Simulation summary

At the DFT-r2SCAN level, Sc4C2SCl in R-3m shows a volume of 16 Å3/atom.